First-principles data

tetragonal Ba2La8Al2O2N3 (P4/mmm) / r²SCAN / bulk elastic modulus: 70 GPa
tetragonal MgIn2S4 (magnesium indium sulfide) (I-42m), (101) surface / r²SCAN / E_surf: 0.59 J/m2